Simulation summary

| compound | symmetry | system | method | remark | result |
|---|---|---|---|---|---|
| monoclinic PtCoSn | C2/m, No. 12 | on the lattice of PtCoGa | LDA | - | net magnetization 0.1 Bohr magnetons per atom |
| YMn2Al2 | I4/mmm | - | GGA-PBEsol | not the ground state | DOS within ~0.2 eV of E_F 0.892 states/eV per atom; spin polarization P close to the Fermi level -33.26 %; maximum local spin moment 2.511 μB; magnetocrystalline anisotropy energy (positive for an easy axis) 0.135 meV atom⁻¹; uniaxial magnetocrystalline anisotropy constant K_u (positive for easy axis) 1.256 MJ/m³; m_L (most magnetic element) 0.017 μB |
| tetragonal RuIn3 | P42/mnm, No. 136 | -1.5% biaxial strain in the (110) plane | GGA-PBEsol | - | volume per atom 22 Å³/atom |
| monoclinic TiSn3S4Te4 | C2, No. 5 | +1.5% biaxial strain in the (100) plane | r²SCAN | - | distance from S to its farthest first-shell neighbor 2.682 angstrom; lattice strain Δd/d_0 of the (100) planes -1.680 % |
| trigonal Cd4HgZnTe6 | P3m1, No. 156 | +2% uniaxial strain along [0001] | B3LYP | - | theoretical direct gap E_g,dir 1.302 eV |
| Ti3Te4 | R-3m | - | r²SCAN | - | DOS within ~0.2 eV of E_F 0.814 states/eV per atom |
| tetragonal GeTiO3 | P4mm, No. 99 | - | GGA-PBEsol | - | volume per atom 12 Å³/atom |
| tetragonal ordered In0.8Ga0.2N | I-4, No. 82 | -1.2% biaxial strain in the (001) plane | HSE12 | - | volume per atom 14 Å³/atom |
| cubic Na2AgRhCl6 | Fm-3m, No. 225 | - | HSE | - | crystal density 3.171 g/cc; average nearest-neighbor distance ⟨d_NN⟩ 2.601 angstrom; unit-cell edge length a 9.945 angstrom; Na-site bond length averaged over the 12 nearest neighbours 3.519 angstrom |
| trigonal SrScIr2Ga2 | P-3m1, No. 164 | - | GGA-PBEsol | - | DOS within ~0.2 eV of E_F 0.325 states/eV per atom; G_Hill 42.64 GPa; isotropic Young's modulus in the Voigt–Reuss–Hill (VRH) scheme 110.0 GPa; single-crystal elastic constant C11 192.2 GPa; single-crystal elastic constant C12 93.63 GPa; single-crystal elastic constant C13 40.87 GPa |
| tetragonal Li2CP2 | I4/mmm, No. 139 | - | GGA-PBEsol | - | volume per atom 24 Å³/atom |
| monoclinic VTiSe3Te | Pm, No. 6 | - | HSE06+D3(BJ) | - | maximum local spin moment 1.721 μB |
| tetragonal CuGa3 | P42/mnm, No. 136 | - | PET-OMat-S (machine-learned potential) | - | volume per atom 18 Å³/atom |
| MgZrPt4Ga2 | Amm2 | - | MACE-MPA-0 (machine-learned potential) | - | volume per atom 17 Å³/atom |
| beta-InSe | - | +1.12% shear strain between [11-20] and [1-100] | HSE06+D3 | - | average nearest-neighbor distance ⟨d_NN⟩ 2.636 angstrom; shortest bond length from In to its first coordination sphere 2.636 angstrom; distance from In to its farthest first-shell neighbor 2.789 angstrom |
| tetragonal TiGeSe | P4/nmm, No. 129 | -0.5% uniaxial strain along [100] | GGA-PBEsol | - | volume per atom 17 Å³/atom |